formula & system & theory & remark & total electron-impact ionization cross section at 70 eV [Å²] & total electron-impact ionization cross section at 100 eV [Å²] & total electron-impact ionization cross section at 200 eV [Å²] & total electron-impact ionization cross section at 500 eV [Å²] & total electron-impact ionization cross section at 1000 eV [Å²] \\
\hline
gaseous As(SiH3) & name: (silyl)arsenic & binary-encounter-Bethe (BEB) theory on G0W0 levels//ωB97X-D3(BJ) & not checked against measurements & 9.03 & 8.20 & 5.89 & 3.20 & 1.88 \\
gaseous GeCl2(NMe3) & name: dichloro(trimethylamine)germanium & binary-encounter-Bethe (BEB) theory on G0W0 levels//ωB97X-D3(BJ) & not checked against measurements & 22.3 & 21.3 & 16.4 & 9.37 & 5.62 \\
gaseous SiEtCl2 & name: dichloro(ethyl)silicon & binary-encounter-Bethe (BEB) theory on G0W0 levels//ωB97X-D3(BJ) & not checked against measurements & 16.0 & 15.3 & 11.7 & 6.65 & 3.98 \\
gaseous Ga(CH2Ph)Cl2 & name: (benzyl)dichlorogallium & binary-encounter-Bethe (BEB) theory on G0W0 levels//ωB97X-D3(BJ) & not checked against measurements & 25.8 & 25.0 & 19.9 & 11.8 & 7.23 \\
gaseous AsCl2(NiPr2) & name: dichloro(diisopropylamino)arsine & binary-encounter-Bethe (BEB) theory on G0W0 levels//ωB97X-D3(BJ) & not checked against measurements & 30.5 & 29.3 & 22.8 & 13.1 & 7.89 \\
gaseous Pd(CO)4 & name: tetracarbonylpalladium & binary-encounter-Bethe (BEB) theory on G0W0 levels//ωB97X-D3(BJ) & not checked against measurements & 17.7 & 18.0 & 15.4 & 9.61 & 5.98 \\
gaseous MgH(tBu) & name: (tert-butyl)hydridomagnesium & binary-encounter-Bethe (BEB) theory on G0W0 levels//ωB97X-D3(BJ) & not checked against measurements & 16.0 & 15.1 & 11.5 & 6.53 & 3.90 \\
gaseous TeBr(NH2) & name: amidobromotellurium & binary-encounter-Bethe (BEB) theory on G0W0 levels//ωB97X-D3(BJ) & not checked against measurements & 12.6 & 11.7 & 8.71 & 4.86 & 2.89 \\